| crystal | space group | functional | result |
|---|---|---|---|
| CaMo$_{3}$(BO$_{3}$)$_{4}$ | C2 | r2SCAN+U | rms displacement at 298 K (Ca, a) 0.098 Å; rms displacement at 298 K (Ca, b) 0.090 Å; rms displacement at 298 K (Ca, c) 0.091 Å; rms displacement at 298 K (Mo, a) 0.062 Å; rms displacement at 298 K (Mo, b) 0.057 Å; rms displacement at 298 K (Mo, c) 0.059 Å |
| TeS | P2$_{1}$2$_{1}$2$_{1}$ | r2SCAN+rVV10 | rms displacement at 298 K (Te, a) 0.156 Å; rms displacement at 298 K (Te, b) 0.193 Å; rms displacement at 298 K (Te, c) 0.174 Å; rms displacement at 298 K (S, a) 0.187 Å; rms displacement at 298 K (S, b) 0.202 Å; rms displacement at 298 K (S, c) 0.191 Å |
| Ag$_{4}$HgGe$_{2}$S$_{7}$ | Cc | r2SCAN | rms displacement at 298 K (Ag, a) 0.192 Å; rms displacement at 298 K (Ag, b) 0.219 Å; rms displacement at 298 K (Ag, c) 0.190 Å; rms displacement at 298 K (Hg, a) 0.164 Å; rms displacement at 298 K (Hg, b) 0.197 Å; rms displacement at 298 K (Hg, c) 0.231 Å |
| Ag2SnTe2Se | Cmc21 | r2SCAN+rVV10 | rms displacement at 298 K (Ag, a) 0.208 Å; rms displacement at 298 K (Ag, b) 0.214 Å; rms displacement at 298 K (Ag, c) 0.208 Å; rms displacement at 298 K (Sn, a) 0.132 Å; rms displacement at 298 K (Sn, b) 0.132 Å; rms displacement at 298 K (Sn, c) 0.126 Å |
| MnAsO$_{4}$·H$_{2}$O | C2/c | r2SCAN+U | rms displacement at 298 K (As, a) 0.068 Å; rms displacement at 298 K (As, b) 0.071 Å; rms displacement at 298 K (As, c) 0.072 Å; rms displacement at 298 K (O, a) 0.088 Å; rms displacement at 298 K (O, b) 0.102 Å; rms displacement at 298 K (O, c) 0.103 Å |
| Hg1 Rb2 Sn1 Te4 | I-42m | r2SCAN+rVV10 | rms displacement at 298 K (Rb, c) 0.141 Å; rms displacement at 298 K (Rb, perpendicular to c) 0.161 Å; rms displacement at 298 K (Hg, c) 0.123 Å; rms displacement at 298 K (Hg, perpendicular to c) 0.196 Å; rms displacement at 298 K (Sn, c) 0.115 Å; rms displacement at 298 K (Sn, perpendicular to c) 0.132 Å |
| GaGeAsSe | P3m1 | r2SCAN+rVV10 | rms displacement at 298 K (Ga, c) 0.130 Å; rms displacement at 298 K (Ga, perpendicular to c) 0.103 Å; rms displacement at 298 K (Ge, c) 0.128 Å; rms displacement at 298 K (Ge, perpendicular to c) 0.097 Å; rms displacement at 298 K (As, c) 0.121 Å; rms displacement at 298 K (As, perpendicular to c) 0.101 Å |
| KTlHgSnTe4 | I222 | r2SCAN+rVV10 | rms displacement at 298 K (Hg, a) 0.117 Å; rms displacement at 298 K (Hg, b) 0.185 Å; rms displacement at 298 K (Hg, c) 0.195 Å; rms displacement at 298 K (Sn, a) 0.108 Å; rms displacement at 298 K (Sn, b) 0.129 Å; rms displacement at 298 K (Sn, c) 0.128 Å |